Calculated properties

crystal & symmetry & case & functional & remark & result \\
\hline
α-cristobalite SiO$_2$(101) with a single-silanol density of 4.9 nm⁻² & - & reaction O-SiMe2(OMe)* + H2O → O-SiMe2(OH)* + MeOH (co-reactant's ligand exchange; following O-H* + SiMe2(OMe)2 → O-SiMe2(OMe)* + MeOH; the grafted Si is bonded to one O of the surface), lateral cell size 1.63 nm² & HSE06-D3(BJ)//r2SCAN+rVV10 with a CCSD(T) cluster correction & not checked against measurements & adsorption energy before reaction (negative if bound) -0.77 eV; reaction energy (from the separated reactants to the separated products) 0.04 eV; reaction energy (from the separated reactants to the adsorbed products, before desorption) -0.77 eV; desorption energy of the gaseous product 0.81 eV \\
carbon & Fd$\bar{3}$m, cubic & pair made of a substitutional Be impurity and a substitutional Si impurity, charge -1, spin 1/2, about C3v symmetry, nucleus: Be with 3 C at 1.61 Å and 1 Si at 1.86 Å, part of the defect, 1.86 Å from the atom with the most spin & DD-PBE0 on HSE06 geometries & - & isotropic ⁹Be hyperfine coupling a -18.6 MHz; axial ⁹Be hyperfine coupling b (A∥ = a + 2b) -5.45 MHz; quadrupole coupling eQVzz/h of ⁹Be 1.65 MHz; net spin on the atom (in its Voronoi cell) 0.232 electrons \\
(0001) Al$_{0.25}$Ga$_{0.75}$N capped with Al$_2$O$_3$ & - & Al atom (bonded to 3 N at 1.85 to 1.88 Å; 2.0 Å from the defect's centre; 3.4 Å into the Al0.25Ga0.75N from the interface at the Ga face (0001) of Al0.25Ga0.75N) at an N vacancy (charge +1; 4.0 Å into the Al0.25Ga0.75N from the interface at the Ga face (0001) of Al0.25Ga0.75N) in a stack & r2SCAN ΔSCF on HSE06 geometries & atoms' shifts narrowly missed their lab check; one small model of the interface; the glass has partly ordered; the frozen core made Al's shifts 12% off in test molecules & core-level Al 2p binding-energy shift (relative to the mean line inside the Al0.25Ga0.75N without the defect) 0.76 eV \\
reaction AlH3(N(CH3)3)* → AlH2(N(CH3)3)* + H* on Mo(110) precovered with 2.3 (Cp) per nm² & - & lateral cell area: 1.75 nm² & rev-vdW-DF2 & - & Al-H distance in the transition state (breaking bond) 2.21 Å; magnitude of the transition state's imaginary frequency (rigid slab) 369 cm-1; net Bader charge on the adsorbate in the transition state -0.04 e; zero-point correction to the forward barrier -0.06 eV \\
modified H:Si(111), 1 ML H on top Si sites plus 1.7 H per nm² & - & recoil ejection of H from the surface, PKA: outermost H with 1 H–Si bond to the surface, E$_{PKA}$ = 3.591 eV, direction: outward normal, cell: 1.15 nm², temperature: 0 K, one trajectory & r2SCAN molecular dynamics & - & greatest force pulling the H back 2.90 eV/Å; rise of the H at the greatest force 0.53 Å; angle of its flight from the normal (as the H comes clear) 0 degrees; kinetic energy of its lateral motion (as the H comes clear) 0.00 eV; kinetic energy of the slab (as the H comes clear) 0.03 eV; largest displacement in the slab (as the H comes clear) 0.07 Å \\
gallium(III) nitride & - & pair made of a substitutional Cd impurity at the Ga site and a substitutional In impurity at the Ga site, charge +1, spin 1, about C1 symmetry, nucleus: N with 3 Ga at 1.94 to 1.96 Å and 1 Cd at 2.19 Å, with the most spin & r2SCAN on HSE06 geometries & - & quadrupole coupling eQVzz/h of ¹⁴N 1.16 MHz; net spin on the atom (in its Voronoi cell) 0.297 electrons \\
tetragonal (P42/nmc) Hf$_{0.5}$Zr$_{0.5}$O$_2$ co-doped with 3.12 at.% Sr and 6.25 at.% Ta (cation basis) & - & zero stress, one Zr$_{15}$Hf$_{14}$Ta$_2$SrO$_{64}$ special quasirandom structure (SQS) & r²SCAN & not checked against measurements; the tetragonal cell is distorted, and is tetragonal only on average & shortest edge of the pseudocubic cell 5.106 Å; middle edge of the pseudocubic cell 5.109 Å; longest edge of the pseudocubic cell 5.194 Å \\
beta-silicon nitride & P6$_3$/m, hexagonal & pair made of a substitutional B impurity at the Si site and a substitutional C impurity at the Si site, μ$_{tot}$(q = +1) = 2 μB, μ$_{tot}$(q = 0) = 1 μB, q = +1 in a metastable atomic configuration & r²SCAN & one charge would lose its carrier to a band; such values missed their lab check & effective phonon energy (charge +1, along the +1/0 configuration coordinate) 44 meV; relaxation energy (charge 0, from the geometry of charge +1) 0.77 eV; Huang Rhys factor (charge 0, from the geometry of charge +1) 10; effective phonon energy (charge 0, along the +1/0 configuration coordinate) 66 meV; emission width at 0 K (electron capture at charge +1) 0.63 eV \\
OH-covered monoclinic HfO$_2$($\bar{1}$11) (2.3 terminal OH nm⁻², 2.3 bridging OH nm⁻²) & - & band of the symmetric C-H stretch of CH3 bonded to Al (one mode per cell) at the reacting site after the step O-H* + AlMe3 → O-AlMe2* + CH4, A$_{cell}$ = 1.3 nm² & rev-vdW-DF2 & the product may have lower forms & mean length of the stretching bonds 1.105 Å \\
reaction of adsorbed Ru(acac)3 with adsorbed O to Ru(acac)2* + CH$_3$C(O)$_2$CHC(CH$_3$)O* on Ru(10$\bar{1}$1) & - & acac: acetylacetonate & harmonic transition-state theory on r2SCAN+rVV10//rev-vdW-DF2 & the same calculation in rev-vdW-DF2 missed its lab check on barriers; the saddle is only one stage's, and another may be higher; the barrier may be far too high, as the path may not begin at the reactant's lowest pose; DFT didn't follow the whole path & log10 of the backward rate constant in s⁻¹ (300 °C, per site at unit coverages) -2.9 \\
polar orthorhombic (Pca21) HfO2 with Gd on 12.5% of the cation sites, Si on 6.25% of the cation sites and compensating vacancies on 3.12% of the O sites & - & stress-free, one quasi-random Hf26Gd4Si2O62 cell, uniform polarization reversal through the tetragonal structure & HSE06 on r2SCAN+rVV10 geometries & not checked against measurements; the polar phase is strongly distorted; includes an atom's hop to another site; the tetragonal structure is distorted & switching barrier 78.8 meV per formula unit \\
silicon carbide & F$\bar{4}$3m, cubic & indium on the silicon sublattice at the C-core 90° Shockley partial dislocation, Burgers vector 1/6⟨112⟩, line along ⟨110⟩, glide plane (111), core structure: glide set, with the double-period reconstruction, one defect per 12.3 Å of line & HSE06 on r2SCAN geometries & not checked against measurements & most stable charge state (at the core, Fermi level at mid-gap) -1 e; most stable charge state (in the bulk, Fermi level at mid-gap) -1 e; transition level above the bulk valence band (0/-1, at the core) 0.75 eV; transition level above the bulk valence band (+1/0, in the bulk) 0.03 eV; transition level above the bulk valence band (0/-1, in the bulk) 0.47 eV \\
bare cubic TaN(100), distorted & - & N atom (in C12H30N4W; bonded to 2 C and W, and to Ta of the surface) of reacted W(NtBu)2(NMe2)2 (split into C10H24N3W (on N and Ta) and C2H6N (on Ta)), coverage 0.65 per nm² & r2SCAN ΔSCF on r2SCAN+rVV10 geometries & its lab check passed, but had no case like this; the thin slab distorts; the surface is metastable, as it has a lower form; the slab is probably too thin, so it may be 0.4 eV off; other products may be lower & core-level N 1s binding energy (from the Fermi level, calibrated to one measured line) 398.76 eV; core-level N 1s binding-energy shift (relative to the substrate's own line) 0.33 eV; initial-state part of the N 1s shift (relative to the substrate's own line) -0.77 eV; final-state (screening) part of the N 1s shift (relative to the substrate's own line) 1.10 eV \\
aluminum arsenide & - & pair made of a substitutional O impurity at the As site and a substitutional Si impurity at the Al site, charge 0, C3v symmetry, local vibrational mode: the 2nd highest of 8, mostly of atoms other than the defect's O and Si & r²SCAN & may lie within the host's longitudinal optical band & harmonic wavenumber 415 cm-1; harmonic wavenumber (64-site cell, one k-point) 415 cm-1 \\
p(2×2)-O/Ir(111) (0.25 ML, fcc hollow) & - & surface Ir atom (bonded to 9 Ir, and to Cl and W of the adsorbate; 1.2 Å below the adsorbate-free surface's top heavy atom) beside reacted WOCl4 (split into Cl3OW (on Ir and O) and Cl (on Ir)), surface coverage 0.98 nm⁻² & PBEsol ΔSCF on r2SCAN+rVV10 geometries & its lab check passed, but had no case like this; other products may be lower & core-level Ir 4f7/2 binding energy (from the Fermi level, calibrated to one measured line) 60.47 eV; core-level Ir 4f7/2 binding-energy shift (relative to the substrate's own line) -0.34 eV \\
monoclinic zirconium oxide & P2$_1$/c, monoclinic & pair made of a substitutional Al impurity at the Zr site and a substitutional Sc impurity at the Zr site, charge -1, spin 1/2, about C1 symmetry, nucleus: Zr with 7 O at 2.05 to 2.30 Å, 4.76 Å from the atom with the most spin & HSE06 & this charge is never the stable one & quadrupole coupling eQVzz/h of ⁹¹Zr -28.3 MHz; field-gradient asymmetry η 0.50; net spin on the atom (in its Voronoi cell) 0.001 electrons \\
ordered Ga$_{0.875}$Al$_{0.125}$As & F$\bar{4}$3m, cubic & substitutional La impurity at the Ga site, chemically ordered alloy, 4a site, 4 As neighbors, mean bond length 2.46 Å & HSE06 & - & distance from the La atom to its nearest neighbour, As (charge 0) 2.77 Å; displacement of the La atom from the lattice site (charge 0) 1.10 Å \\
a-InGaZnO$_4$ at a low density of 5.24 g/cm³ & - & O atom (bonded to 1 In, 1 Ga and 2 Zn; 2.69 Å from the defect) at an O vacancy with one H 3.9 Å away (charge -1; as H on metal; the missing O was bonded to 2 In and 1 Ga; the metals nearest to the vacant site are In at 1.6 Å, In at 2.0 Å, In at 2.9 Å, In at 3.5 Å and Ga at 3.5 Å) & r²SCAN & not checked against measurements; a learned potential made the glass; metals trap two of the electrons, and in HSE06 such forms are almost never as stable as charge +1; without the cell's charged background, about 0.2 eV higher per unit of positive charge; with the core hole its sign may differ & initial-state O 1s binding-energy shift (relative to its element's mean in the defect-free film) 0.19 eV; initial-state O 1s binding-energy shift (relative to the same atom without the defect) 0.19 eV \\
amorphous Al$_2$O$_3$/amorphous In$_3$GaZn$_2$O$_8$ heterostructure & - & Ga atom (bonded to 4 O at 1.86 to 1.89 Å; 2.9 Å from the defect's centre; 1.2 Å into the amorphous In3GaZn2O8 from the interface) at an O vacancy (charge +2; 1.1 Å into the amorphous In3GaZn2O8 from the interface) in a stack & HSE06 & one small model of the interface; includes a wider rearrangement of the stack & intrinsic-atomic-orbital (IAO) charge of Ga (ground state) 1.14 e \\
cubic zinc-blende AlN with 12.5% of the cations substituted by B and 12.5% by Gd & - & zero stress, one Al$_{36}$B$_6$Gd$_6$N$_{48}$ special quasirandom structure (SQS) & LDA & not checked against measurements & energy relative to the wurtzite phase 37.9 meV per formula unit \\
argutite (germanium oxide) & - & substitutional vanadium impurity at the Ge site & HSE06 & less sure for a partly filled d or f shell; the host's gap may be too narrow; this method missed its lab check & transition level above valence band (+1/0) 0.74 eV; transition level below conduction band (+1/0) 3.03 eV; transition level above valence band (0/-1) 2.69 eV; transition level below conduction band (0/-1) 1.09 eV \\
fluorinated (111) surface of cubic bixbyite In$_2$O$_3$, 3.4 F atoms/nm² & - & reaction In* + 3 F* + 3 CH3COOH(g) → In vacancy + In(CH3COO)3(g) + 3 HF(g) at a top In atom (originally bonded to 3 O and 3 F), A = 1.78 nm² per surface cell & RPBE//r2SCAN+rVV10 & r2SCAN+rVV10 missed its lab check on which materials etch & overall reaction energy per atom removed 2.99 eV \\
amorphous oxide of In and Ga in the atomic ratio 1:5 & - & O atom (bonded to 3 Ga; 3.52 Å from the defect) at an O vacancy (charge +2; the missing O was bonded to 2 Ga; nearest metals Ga at 2.7 Å, Ga at 2.7 Å, Ga at 2.9 Å, Ga at 2.9 Å and Ga at 3.4 Å) & LAK on r2SCAN geometries & such values missed their lab check; a learned potential made the glass; includes a lasting rearrangement of the glass & quadrupole coupling C_Q of ¹⁷O 4.63 MHz \\
dissociation of adsorbed SiHCl$_3$ into adsorbed SiCl$_3$ and H on the Si-terminated C54-TiSi$_2$(111) surface precovered with 1.7 C$_6$H$_6$/nm² & - & lateral cell area: 1.82 nm² & RPBE//rev-vdW-DF2 & an adsorbed state may be short-lived; no saddle, as the path falls straight to the products; the reactant is unbound in this method, so this means little & energy of the proposed path's top above the adsorbed reactant 0.22 eV \\